Calculated properties

Formula & Space group & System & Method & Remark & ²⁵Mg Fermi contact term a_iso [MHz] & ²⁵Mg axial hyperfine parameter b (A∥ = a + 2b) [MHz] \\
\hline
MgO & Fm-3m & Os on Mg's site, charge +2, spin 1, about D4h symmetry, nucleus: Mg with 6 O at 2.04 to 2.17 Å, 3.04 Å from the atom with the most spin, mean of 8 alike & PBEsol on HSE06 geometries & the isotropic part lacks core polarization & -1.42 & -0.21 \\